Computed values

| Formula | Space group | Case | Method | (S²σ/τ)_max at T = 300 K [×10¹⁰ W/(m K² s)] | (S²σ/τ)_max at T = 600 K [×10¹⁰ W/(m K² s)] | (S²σ/τ)_max at T = 900 K [×10¹⁰ W/(m K² s)] |
|---|---|---|---|---|---|---|
| AuRhS₂ | R3̄m | valence-band holes | HSE06 + spin-orbit coupling | 13 | 35 | 64 |
| MgZn₃S₄ | I4̄2m | CB electrons | r2SCAN + spin-orbit coupling | 1.9 | 5.2 | 9.3 |